DFT results

[r2SCAN with HSE06 band edges] Ruddlesden-Popper Sr2SnO4 (space group I4/mmm), Sn_{i} center, under the most favorable growth conditions for the defect (remark: further charges may be stable): defect formation energy E^f for a mid-gap Fermi level = 3.33 eV
[r2SCAN with HSE06 band edges] Zn2VN3 (space group Cmc21), O on N's site, site 8b at 0.15 0.18 0.39, in equilibrium with the phases into which the crystal would decompose (remark: further charges may be stable): defect formation energy E^f for a mid-gap Fermi level = -0.38 eV
[r2SCAN with HSE06 band edges] SiC (space group P3m1), Si_{i} center, under the most favorable growth conditions for the defect (remark: further charges may be stable): defect formation energy E^f for a mid-gap Fermi level = 7.58 eV
[r2SCAN with HSE06 band edges] Ba6SrZr(BO3)6 (space group R-3), N_{O} center, 18f (0.04, 0.15, 0.38), growth conditions giving the lowest defect formation energy: defect formation energy E^f for a mid-gap Fermi level = 1.57 eV